First-principles data

TlBi (space group Pm-3m) by r2SCAN, for the best-conducting or the mean polarisation (remark: above a zero of ε1 at 3.06 eV that is too damped to count) => ħω_p of the lowest plasmon (most conductive polarisation or polarisation average) 10.22 eV
BaCsSn₄ (space group F4̄3m, no. 216) by r2SCAN, for the best-conducting or the mean polarisation => ħω_p of the lowest plasmon (most conductive polarisation or polarisation average) 10.69 eV
Au₂CaPd₄Y (space group I4/mmm, no. 139), wavelength: 633, thickness: 10 by PBEsol, for the best-conducting or the mean polarisation => ħω_p of the lowest plasmon (most conductive polarisation or polarisation average) 8.52 eV
Ba3AcGaSi7 (space group P-6m2) by r2SCAN, for the best-conducting or the mean polarisation (remark: above a zero of ε1 at 2.16 eV that is too damped to count) => ħω_p of the lowest plasmon (most conductive polarisation or polarisation average) 12.26 eV